Simulation summary

| Crystal | Space group | Case | Method | Remark | Result |
|---|---|---|---|---|---|
| an extra Pd atom in amorphous WN | - | relaxed from the largest voids, mean over sites | RPBE on r2SCAN geometries | the same calculation in r2SCAN missed its lab check; a learned potential made the glass; an estimate, as the glass settled further at some sites; the glass settled further at some sites; other atoms move most in some hops; single hops understate the barrier to diffusion | solution energy at the easiest hop's saddle (against bulk Pd) 2.42 eV |
| Al3Ti | I4/mmm, tetragonal | random distribution of Ti on the Al sublattice, D022 structure, 6.2 per 100 lattice sites, or 8% of the Al sites, begun with parallel moments | r2SCAN on PBEsol geometries | this functional tends to overestimate metals' moments; relaxed without spin | mean size of an atom's magnetic moment 0.04 μB; largest size of an atom's magnetic moment 0.55 μB |
| wurtzite GaN | P63mc | Pb on Ga's site, charge -1, atom: N with 3 Ga at 1.89 Å and 1 Pb at 2.41 Å, 2.4 Å from the defect | DFT-r2SCAN | - | Bader charge of N (ground state) -1.62 e; change in the Bader charge of N (from the perfect crystal) -0.01 e |
| BOC(CH3)(CHC(CH3)(O))_ad → acac_ad + B_ad on iridium (100) | - | acac: acetylacetonate | optB88-vdW//rev-vdW-DF2 | not checked against measurements | reaction energy (each species adsorbed separately) 0.19 eV |
| amorphous In-Zn oxide (In:Zn = 1:3) | - | O atom (neighbours Zn at 2.02 Å (which has 4 O), Zn at 2.03 Å (4 O), In at 2.20 Å (5 O), In at 2.24 Å (6 O)), defect-free, quenched sample 6 | HSE06 ΔSCF on r2SCAN geometries | not checked against measurements; a learned potential made the glass | core-level O 1s binding-energy shift (relative to its element's mean in the defect-free film) -0.15 eV |
| GaN (P63mc) with Ti on 2.78% of the Ga sites (1.2×10²¹ cm⁻³) | - | periodic array of neutral dopants, at the undoped r2SCAN lattice, site symmetry m, no spin-orbit coupling | HSE06 on r2SCAN geometries | not checked against measurements; another form is close in energy, and other methods may prefer it | calculated mean energy of the majority-spin impurity band in the gap (above the valence band edge) 2.49 eV; calculated bottom of the majority-spin impurity band in the gap (above the valence band edge) 2.44 eV; calculated top of the majority-spin impurity band in the gap (above the valence band edge) 2.55 eV; filling of the majority-spin impurity band in the gap 100 %; share on Ti of the majority-spin impurity band in the gap 82 %; share on Ti's neighbors of the majority-spin impurity band in the gap 6 % |
| clean Au(111) | - | ordered monolayer of the phosphonic acid C4H11O3P (R-PO(OH)2 → RPO3* + H2, R = butyl) | optB88-vdW on rev-vdW-DF2 geometries | this kind of calculation missed its lab check; without the herringbone reconstruction | packing density with the lowest energy per molecule (out of 3.43, 3.92 and 4.58) 3.43 molecules/nm² |
| a-GaZnO (Ga:Zn = 1:2) | - | Zn atom (bonded to 4 O at 1.93 to 2.02 Å), defect-free, quenched sample 3 | DFT-r2SCAN | such values missed their lab check; a learned potential made the glass | quadrupole coupling C_Q of ⁶⁷Zn 25.0 MHz; field-gradient asymmetry η 0.20 |
| MnCl2(10-14) | - | reaction Mn* + 2 Cl* + 2 CH3CN(g) → Mn vacancy + MnCl2(CH3CN)2(g) at a top Mn atom (originally bonded to 5 Cl), 1.58 nm² cell | RPBE//r2SCAN+rVV10 | not checked against measurements | overall reaction energy per atom removed 0.04 eV |
| RhAl | Pm-3m, cubic | vacancy-mediated migration of Ir, starting from Ir on Al's site and a vacancy of Al, whose lowest pair has Ir moved to Rh's site, rich limits set by the pure elements or spontaneous vacancies, ignoring other compounds | RPBE on r2SCAN geometries | the same calculation in r2SCAN missed its lab check; an upper bound; diffusion in real samples may be far faster | activation energy of diffusion with equilibrium vacancies (Rh-rich) 1.86 eV; activation energy of diffusion with equilibrium vacancies (Al-rich) 3.44 eV |
| HfSiO4 with an amorphous structure | - | reaction Hf-O + HBr → Hf-Br + H-O of one molecule with one Hf-O bond, at one 2.17 Å bond picked as typical, with the attacked Hf bonded to 6 O, and the leaving O to 3 Hf at angles of 104° and 121° to the bond | PBE0-D3(BJ) on r2SCAN+rVV10 geometries | a learned potential made the glass | calculated gap of the cell at Γ (before the molecule comes) 6.57 eV |
| a Si dangling bond (backed by three N) near the interface of Si3N4 on GaN(1-100) | - | 5.0 Å into the amorphous Si3N4 from interface 2 | DFT-HSE06 | one site in one model | net spin moment (charge state +1) 0.00 μB; length of the Si atom's shortest bond, to N (charge state +1) 1.701 Å; intrinsic atomic orbital (IAO) charge of the Si atom (charge state +1) 1.48 e |
| tetragonal (P42/nmc) HfO2 with Ba on 6.25% of the cation sites and compensating vacancies on 3.12% of the O sites | - | clamped to the polar phase's (001) plane at -2% biaxial strain, in its own lowest orientation, one quasi-random Hf30Ba2O62 cell | r2SCAN+rVV10 | the tetragonal cell is distorted, and is tetragonal only on average | density 10.324 g/cm³; effective polar phonon frequency 272 cm-1 |
| C-type Y2O3 | - | Hf hopping between interstitial positions, path: the lowest for long-range travel, charge +2 | DFT-HSE06 | not checked against measurements | lowest principal value of the saddle's elastic dipole less the ground state's orientation average (positive if it expands the crystal) -5.9 eV; middle principal value of the saddle's elastic dipole less the ground state's orientation average (positive if it expands the crystal) 4.1 eV; highest principal value of the saddle's elastic dipole less the ground state's orientation average (positive if it expands the crystal) 16.9 eV |
| CH2 adsorbed on (110)-oriented, Al/Co-terminated CoAl after prior adsorption of 7.7 CH3 per nm² | - | 0.91 nm² cell | r2SCAN+rVV10//rev-vdW-DF2 | the same calculation in rev-vdW-DF2 missed its lab check on clean surfaces; the energy of spin polarization is rev-vdW-DF2's; the slab's lower magnetic state isn't used | formation energy (against CH4(g) and H2(g)) 1.76 eV; change in adsorption energy from the clean surface (positive if weaker) 1.07 eV |
| gaseous Al(NH3) | - | name: amminealuminium | binary-encounter-Bethe (BEB) theory on G0W0 levels//ωB97X-D3(BJ) | not checked against measurements; a structure keeps a stray imaginary mode | total electron-impact ionization cross section at 8 eV 2.11 Å²; total electron-impact ionization cross section at 10 eV 3.47 Å²; total electron-impact ionization cross section at 12 eV 4.63 Å²; total electron-impact ionization cross section at 15 eV 5.87 Å²; total electron-impact ionization cross section at 20 eV 7.28 Å²; total electron-impact ionization cross section at 30 eV 8.66 Å² |
| a-GaZnO (Ga:Zn = 1:5) | - | Ga atom (bonded to 5 O; 3.75 Å from the defect) at an O vacancy holding one H (charge +1; as H on metal; the missing O was bonded to 1 Ga and 3 Zn; nearest metals Zn at 1.9 Å, Ga at 2.0 Å, Zn at 2.0 Å, Zn at 2.4 Å and Zn at 3.1 Å) | DFT-r2SCAN | such values missed their lab check; a learned potential made the glass | quadrupole coupling C_Q of ⁷¹Ga 9.1 MHz; field-gradient asymmetry η 0.52 |
| gaseous MoI | - | name: molybdenum monoiodide | binary-encounter-Bethe (BEB) theory on Hartree-Fock orbitals with an ωB97M-V threshold | not checked against measurements; its ionization threshold is unsure | total electron-impact ionization cross section at 8 eV 0.0184 Å²; total electron-impact ionization cross section at 10 eV 0.849 Å² |
| amorphous In-Ga oxide (In:Ga = 1:5) | - | In atom (bonded to 5 O at 2.03 to 2.28 Å), defect-free, quenched sample 7 | HSE06 on r2SCAN geometries | such values missed their lab check, which had only other elements; a learned potential made the glass; the sign means little, as η is near 1 | quadrupole coupling C_Q of ¹¹⁵In -312 MHz |
| clean (0001)-oriented α-Al2O3 surface | - | surface Al atom (bonded to 3 O, and to O of the adsorbate; 0.3 Å above the adsorbate-free surface's top heavy atom) beside intact adsorbed WOCl4, coverage 0.73 per nm² | PBEsol ΔSCF on r2SCAN+rVV10 geometries | its lab check passed, but had no case like this; partly dissociated, with a bond stretched by over 18%; at best metastable, as a reacted form is lower; a bond of the surface opens | core-level Al 2p3/2 binding-energy shift (relative to the substrate's own line) 0.16 eV |
| gaseous borazine | - | - | G0W0@ωB97X-D3(BJ)//ωB97X-D3(BJ) | not checked against measurements | binding energy of occupied level 8 (counted from the highest, with levels of like energy grouped) 26.4 eV; binding energy of occupied level 9 (counted from the highest, with levels of like energy grouped) 28.0 eV |
| a-InGaO (In:Ga = 1:1) | - | O atom (bonded to 1 In and 2 Ga; 3.23 Å from the defect) at interstitial H (charge -1; as H on metal; nearest metals In at 1.8 Å, In at 2.1 Å, In at 3.1 Å, Ga at 3.3 Å and Ga at 3.3 Å) | HSE06 on r2SCAN geometries | such values missed their lab check; a learned potential made the glass; usually not the lowest form at this charge; includes a lasting rearrangement of the glass | quadrupole coupling C_Q of ¹⁷O 5.39 MHz |
| In-Ga-Zn oxide (amorphous, 1:1:2 metal atomic ratio) | - | O atom (bonded to 1 In, 2 Ga and 1 Zn at 1.90 to 2.41 Å), defect-free, quenched sample 8 | DFT-r2SCAN | such values missed their lab check; a learned potential made the glass | quadrupole coupling C_Q of ¹⁷O 2.23 MHz; field-gradient asymmetry η 0.79 |
| Al3Zr | I4/mmm, tetragonal | D023 structure | PBEsol + non-self-consistent spin-orbit coupling on rescaled r2SCAN geometries | - | bulk density of states at the Fermi level 0.256 states/(eV atom) |
| TS of the protolysis SiClI2CH3(g) + HI(g) → SiClI3(g) + CH4(g) | - | singlet path | ωB97X-D3(BJ) | - | H-C distance (forming bond) 1.26 Å; H-C Mayer bond order (forming bond) 0.47 |
| the reaction Si3H8* → SiH3SiH2* + SiH3* on Co/Si-terminated CoSi(100) precovered with 1.9 (Cp) per nm² | - | 1.56 nm² cell | RPBE//rev-vdW-DF2 | - | reverse activation barrier from the separately adsorbed products 1.23 eV; energy of the transition state relative to the gas-phase reactant -1.01 eV |
| the reaction HCHO* → HCO* + H* on Rh(111) precovered with 9.9 CO per nm² | - | 1.01 nm² cell | rev-vdW-DF2 | this method missed its lab check on clean surfaces' barriers; the barrier may be too high, as the path starts above the reactants' lowest state | activation barrier from the adsorbed reactant 0.55 eV; reverse activation barrier from the separately adsorbed products 0.78 eV; energy of the transition state less that on the clean surface, both relative to the gas 0.77 eV |
| monoclinic HfO2 | P2_1/c, monoclinic | W_{Hf}–Sr_{Hf} pair, charge -2, spin 1, about C1 symmetry, nucleus: Sr with 7 O at 2.27 to 2.47 Å, part of the defect, 3.34 Å from the atom with the most spin | PBEsol on HSE06 geometries | - | quadrupole coupling eQVzz/h of ⁸⁷Sr 47.7 MHz; net spin on the atom (in its Voronoi cell) 0.002 electrons |
| hexagonal La2O3 | P-3m1, trigonal | C_{La} defect, net spin 1 μB at charge +2 and 0 μB at charge +1 | DFT-r2SCAN | the same atoms are lower as another defect; from an extrapolated curve; such values missed their lab check | relaxation energy (charge +2, from the geometry of charge +1) 1.00 eV; Huang Rhys factor (charge +2, from the geometry of charge +1) 42 |
| Sc–N bond cleavage in Sc(OH)F(H2O)-NHSc(OH)2(H2O) (a cluster model of ScN) by H3PO4 in aqueous solution | - | 3 further explicit waters, etchant at 1 mol/L, an alternative to the lowest path found, a path on which the metal first binds the new group | r2SCAN-D4/SMD//B3LYP-D4 | this method missed its lab check; the metal has fewer neighbors than in many solids, so may react far more easily than its film; the metal may hold too few waters; ωB97M-V's barriers on metals are below measured ones; forms with a further bridge, which can be much lower, were left out | Gibbs energy barrier at 25 °C (largest rise from the reactants or any minimum reached first) 43.7 kJ/mol |
| reaction AlH2(Me-amd)* → AlH2* + Me-amd* on Al/Cu-terminated η2-CuAl(001) (axes b < c < a) | - | Me-amd: N,N'-dimethylacetamidinate | rev-vdW-DF2 | - | Al-N distance in the transition state (breaking bond) 3.58 Å; magnitude of the transition state's imaginary frequency (rigid slab) 24 cm-1; net Bader charge on the adsorbate in the transition state -0.85 e; zero-point correction to the forward barrier -0.01 eV |
| glassy Ga2O3 | - | O atom (bonded to 3 Ga; 2.21 Å from the defect) at interstitial H (charge -1; as a hydroxyl; nearest metals Ga at 2.4 Å, Ga at 2.6 Å, Ga at 2.8 Å, Ga at 2.8 Å and Ga at 2.9 Å) | DFT-r2SCAN | not checked against measurements; a learned potential made the glass; metals trap two of the electrons; without the cell's charged background, about 0.2 eV higher per unit of positive charge; with the core hole its sign may differ | initial-state O 1s binding-energy shift (relative to its element's mean in the defect-free film) 0.49 eV; initial-state O 1s binding-energy shift (relative to the same atom without the defect) 0.07 eV |